First-principles data

compound; symmetry; case; theory; remark; result
bulk AgCl crystal; Fm-3m; etch reaction AgCl(s) + pyridine(g) → AgCl(py)(g) (py = pyridine); ωB97M-V//r²SCAN+rVV10; only r2SCAN+rVV10 has a lab check's verdict; overall reaction energy per atom removed 1.03 eV
CH₃CH₂I* → CH₂CH₂I* + H* on Ru(0001) at a MeCp precoverage of 1.9 nm⁻²; -; 1.59 nm² cell; harmonic transition-state theory on optB88-vdW//rev-vdW-DF2; "the same calculation in rev-vdW-DF2 missed its lab check on clean surfaces' barriers; an adsorbed state may be short-lived; the saddle is mainly another motion than the bond's breaking; further bonds break past the saddle"; log10 of the backward rate constant in s⁻¹ (300 °C, per site at unit coverages) 13.1